First-principles data

## ordered In₀.₅Ga₀.₅Sb(112̄0) surface in P3m1, thickness t = 4.4 Å
HSE06 hybrid DFT results
EA: 3.6 eV